Simulation summary

Crystal; Symmetry; Functional; Result
KMnMoO4F; C2/c; hybrid DFT (HSE06); "calculated smallest direct gap 3.55 eV; calculated fundamental gap including spin–orbit effects 3.53 eV"
NiW2O6; P21/c; hybrid DFT (HSE06); cell volume per atom 10.8 Å³/atom
AlTiNS2; Pmmn, No. 59; r²SCAN+rVV10; magnetization M 0.00 μB per atom
LiAlHO; P-3m1; r²SCAN+rVV10; magnetization M 0.00 μB per atom